Simulation summary

[HISS] BaNiPF (space group P4/nmm), -1.6% biaxial strain in the (001) plane: density of states within about 0.2 eV of the Fermi level = 0.273 states/eV per atom
[SOGGA] Au2CuPd2Sn (space group R3m): density of states within about 0.2 eV of the Fermi level = 0.383 states/eV per atom
[r2SCAN] Zr4CN2 (space group I4/mmm): density of states within about 0.2 eV of the Fermi level = 0.493 states/eV per atom
[TASK] MgAg2Al2 (space group C2/m): density of states within about 0.2 eV of the Fermi level = 0.247 states/eV per atom